DFT results

[r²SCAN] V2KSbO8 (Pnma, #62): average on-site force constant of K = 26 N/m, average on-site force constant of V = 803 N/m, average on-site force constant of Sb = 563 N/m, average on-site force constant of O = 265 N/m
[r²SCAN] Sr2Cu(BO3)2 (C2/m), at 600 K: force from third-order IFCs as % of that from second-order IFCs at classical thermal displacements = 20, percent of heat-carrying phonon scattering due to four-phonon processes = 29, off-diagonal contribution to lattice thermal conductivity in percent = 27
[r2SCAN+U] iron(III) selenite (P6_3/m, #176): dω/dP of the highest-frequency phonon = 2.3 cm-1/GPa, mode Grüneisen parameter of the highest-frequency phonon = 0.07, lowest Grüneisen parameter among modes from 50 cm-1 upward = -0.1, bulk modulus of elasticity = 29 GPa
[r²SCAN] WMg2SrN4 (Pmn2_1, #31), at 300 K: phonon frequency below which 50% of the heat is carried = 51 cm⁻¹, phonon frequency below which 90% of the heat is carried = 143 cm⁻¹
[r²SCAN] CrRbSe2 (R3m, #160): root-mean-square displacement of Rb along one axis at 298 K = 0.124 angstrom, root-mean-square displacement of Cr along one axis at 298 K = 0.083 angstrom, root-mean-square displacement of Se along one axis at 298 K = 0.089 angstrom
[r²SCAN] CrFeSr2AsO3 (P4/nmm, #129): u_rms,∥c(Sr, 298 K) = 0.074 angstrom, root-mean-square displacement of strontium perpendicular to the c axis at 298 K = 0.079 angstrom, u_rms,∥c(Fe, 298 K) = 0.086 angstrom, root-mean-square displacement of iron perpendicular to the c axis at 298 K = 0.079 angstrom, u_rms,∥c(Cr, 298 K) = 0.072 angstrom, root-mean-square displacement of chromium perpendicular to the c axis at 298 K = 0.057 angstrom
[r²SCAN] BaZnCO3F2 (P6_3/m, #176): vibrational Helmholtz free energy at 50 K = 78 meV per atom, vibrational Helmholtz free energy at 100 K = 75 meV per atom, vibrational Helmholtz free energy at 200 K = 63 meV per atom, vibrational Helmholtz free energy at 298 K = 43 meV per atom, vibrational Helmholtz free energy at 600 K = -53 meV per atom, vibrational Helmholtz free energy at 1000 K = -232 meV per atom
[HSE06+SOC] beta-hafnium oxyphosphate, electron carriers: Seebeck coefficient S at T = 600 K and doping concentration 1e+18 cm⁻³ = -740 μV/K, Seebeck coefficient S at T = 600 K and doping concentration 1e+19 cm⁻³ = -541 μV/K, Seebeck coefficient S at T = 600 K and doping concentration 1e+20 cm⁻³ = -343 μV/K, Seebeck coefficient S at T = 600 K and doping concentration 1e+21 cm⁻³ = -143 μV/K